{"compound": "In4AlN2As3 (11-20)", "space_group": "#160", "system": "film 7.8 angstroms in thickness", "method": "HSE06 hybrid DFT", "conduction band minimum below the vacuum level [eV]": 4.4}
{"compound": "Al3P2Sb", "space_group": "#115", "method": "HSE06 hybrid DFT", "calculated largest gap near E_F [eV]": 1.240, "calculated ε(lowest unoccupied) − ε(highest occupied) [eV]": 1.240}
{"compound": "CoPt2Cu4 (010)", "space_group": "#71", "system": "film 7.2 angstroms in thickness", "method": "DFT (PBEsol)", "surface energy γ [J/m^2]": 2.0}
{"compound": "cobalt(II) antimonate", "space_group": "#162", "method": "MACE-MPA-0 (machine-learned potential)", "remark": "not the ground state; without LO-TO splitting", "highest Γ-point phonon frequency [cm-1]": 607}